Simulation summary

* BiSnF5 (space group C2/c): r²SCAN avg. Bader vol. (Bi) 18.1 Å^3, avg. Bader vol. (Sn) 25.6 Å^3, avg. Bader vol. (F) 17.9 Å^3
* tetragonal AlGa3Sr (space group I4mm): r²SCAN avg. Bader vol. (Sr) 19.5 Å^3, avg. Bader vol. (Ga) 24.3 Å^3, avg. Bader vol. (Al) 14.1 Å^3
* triclinic KTe2F9 (space group P-1): r²SCAN+rVV10 avg. Bader vol. (K) 18.4 Å^3, avg. Bader vol. (Te) 15.8 Å^3, avg. Bader vol. (F) 14.8 Å^3
* monoclinic Co2Sc2Si (space group C2/c): r²SCAN avg. Bader vol. (Sc) 11.0 Å^3, avg. Bader vol. (Co) 17.4 Å^3, avg. Bader vol. (Si) 19.0 Å^3
* orthorhombic GaAuLa2 (space group Amm2): r²SCAN avg. Bader vol. (La) 25.3 Å^3, avg. Bader vol. (Au) 32.6 Å^3, avg. Bader vol. (Ga) 28.6 Å^3
* CaY12Ni6 (space group Im-3): r²SCAN avg. Bader vol. (Ca) 19.8 Å^3, avg. Bader vol. (Y) 25.4 Å^3, avg. Bader vol. (Ni) 27.7 Å^3
* orthorhombic Ag2Ba5N (space group Fmmm): r²SCAN+rVV10 avg. Bader vol. (Ba) 41.5 Å^3, avg. Bader vol. (Ag) 43.4 Å^3, avg. Bader vol. (N) 19.3 Å^3
* triclinic C20H20F6O4PS12 (space group P-1): r²SCAN+rVV10 avg. Bader vol. (C) 8.7 Å^3, avg. Bader vol. (H) 5.8 Å^3, avg. Bader vol. (P) 2.2 Å^3, avg. Bader vol. (O) 13.2 Å^3, avg. Bader vol. (S) 23.0 Å^3, avg. Bader vol. (F) 15.1 Å^3
* orthorhombic C4H7ClN2Na2O4S (space group Imma): r²SCAN+rVV10 avg. Bader vol. (Na) 8.4 Å^3, avg. Bader vol. (C) 7.3 Å^3, avg. Bader vol. (O) 18.8 Å^3, avg. Bader vol. (N) 13.0 Å^3, avg. Bader vol. (H) 3.0 Å^3, avg. Bader vol. (S) 32.8 Å^3
* C18H18O4 (space group P-1): r²SCAN+rVV10 avg. Bader vol. (C) 9.8 Å^3, avg. Bader vol. (H) 6.1 Å^3, avg. Bader vol. (O) 16.4 Å^3
* triclinic VK2Se3 (space group P-1): r²SCAN+rVV10 avg. Bader vol. (K) 22.1 Å^3, avg. Bader vol. (V) 11.5 Å^3, avg. Bader vol. (Se) 41.6 Å^3
* orthorhombic Al5Rh3 (space group Cmmm): r²SCAN avg. Bader vol. (Rh) 25.5 Å^3, avg. Bader vol. (Al) 6.9 Å^3
* NaPb2MnBr8 (space group P2/m): r²SCAN+U+rVV10 avg. Bader vol. (Na) 9.7 Å^3, avg. Bader vol. (Pb) 24.1 Å^3, avg. Bader vol. (Mn) 11.7 Å^3, avg. Bader vol. (Br) 38.3 Å^3
* tetragonal AgCu3La2As4 (space group P-4m2): r²SCAN avg. Bader vol. (La) 21.9 Å^3, avg. Bader vol. (Cu) 13.8 Å^3, avg. Bader vol. (Ag) 18.9 Å^3, avg. Bader vol. (As) 22.3 Å^3
* monoclinic Nb2Zr4C3P3 (space group C2/c): r²SCAN avg. Bader vol. (Zr) 12.3 Å^3, avg. Bader vol. (Nb) 12.8 Å^3, avg. Bader vol. (C) 14.1 Å^3, avg. Bader vol. (P) 20.9 Å^3
* triclinic C20H22Mo2N2O8 (space group P-1): r²SCAN+rVV10 avg. Bader vol. (N) 13.8 Å^3, avg. Bader vol. (H) 6.2 Å^3, avg. Bader vol. (Mo) 13.5 Å^3, avg. Bader vol. (C) 9.6 Å^3, avg. Bader vol. (O) 15.7 Å^3
* Y5Ni2Cu (space group I4/mcm): r²SCAN avg. Bader vol. (Y) 19.7 Å^3, avg. Bader vol. (Ni) 26.9 Å^3, avg. Bader vol. (Cu) 33.9 Å^3
* orthorhombic Ga2ZnNi (space group Cmcm): r²SCAN avg. Bader vol. (Ni) 13.5 Å^3, avg. Bader vol. (Zn) 13.4 Å^3, avg. Bader vol. (Ga) 14.6 Å^3
* BiCoSnO5 (space group C2/c): r²SCAN+U avg. Bader vol. (Bi) 18.1 Å^3, avg. Bader vol. (Co) 9.8 Å^3, avg. Bader vol. (Sn) 9.9 Å^3, avg. Bader vol. (O) 13.8 Å^3
* orthorhombic Ga4PdLa (space group Cmcm): r²SCAN avg. Bader vol. (La) 21.8 Å^3, avg. Bader vol. (Pd) 20.2 Å^3, avg. Bader vol. (Ga) 18.5 Å^3
* orthorhombic InSb2Te4 (space group Cmcm): r²SCAN+rVV10 avg. Bader vol. (In) 24.5 Å^3, avg. Bader vol. (Sb) 25.2 Å^3, avg. Bader vol. (Te) 37.2 Å^3
* trigonal yttrium fluoride (space group P-3c1): r²SCAN avg. Bader vol. (Y) 11.5 Å^3, avg. Bader vol. (F) 11.5 Å^3
* CdThI6 (space group P-31m): r²SCAN+rVV10 avg. Bader vol. (Cd) 18.6 Å^3, avg. Bader vol. (Th) 22.7 Å^3, avg. Bader vol. (I) 49.6 Å^3
* cubic CoFe12Ge3 (space group Pm-3m): r²SCAN avg. Bader vol. (Fe) 11.3 Å^3, avg. Bader vol. (Co) 11.8 Å^3, avg. Bader vol. (Ge) 14.7 Å^3
* Ca3Pt2Sb3 (space group Cmcm): r²SCAN avg. Bader vol. (Ca) 14.4 Å^3, avg. Bader vol. (Pt) 29.0 Å^3, avg. Bader vol. (Sb) 31.0 Å^3
* orthorhombic SnPdGd (space group Pnma): r²SCAN avg. Bader vol. (Gd) 18.5 Å^3, avg. Bader vol. (Pd) 23.9 Å^3, avg. Bader vol. (Sn) 25.0 Å^3
* orthorhombic Co2HfY2 (space group Immm): r²SCAN avg. Bader vol. (Y) 17.0 Å^3, avg. Bader vol. (Hf) 22.6 Å^3, avg. Bader vol. (Co) 22.8 Å^3
* cubic MnBa4Sb3O12 (space group Im-3m): r²SCAN+U avg. Bader vol. (Ba) 22.0 Å^3, avg. Bader vol. (Mn) 9.5 Å^3, avg. Bader vol. (Sb) 9.8 Å^3, avg. Bader vol. (O) 13.3 Å^3
* rhombohedral Cu4ScP2 (space group R-3m): r²SCAN avg. Bader vol. (Sc) 10.8 Å^3, avg. Bader vol. (Cu) 11.4 Å^3, avg. Bader vol. (P) 18.6 Å^3
* monoclinic C20H14OS (space group P2_1/m): r²SCAN+rVV10 avg. Bader vol. (C) 10.4 Å^3, avg. Bader vol. (H) 6.7 Å^3, avg. Bader vol. (O) 19.4 Å^3, avg. Bader vol. (S) 22.4 Å^3
* monoclinic C5H7N3O2 (space group P2_1/c): r²SCAN+rVV10 avg. Bader vol. (C) 8.5 Å^3, avg. Bader vol. (H) 6.0 Å^3, avg. Bader vol. (O) 15.4 Å^3, avg. Bader vol. (N) 12.8 Å^3
* BaLaAgTeS2 (space group Cmcm): r²SCAN+rVV10 avg. Bader vol. (Ag) 20.8 Å^3, avg. Bader vol. (Ba) 28.7 Å^3, avg. Bader vol. (La) 21.8 Å^3, avg. Bader vol. (Te) 41.5 Å^3, avg. Bader vol. (S) 34.4 Å^3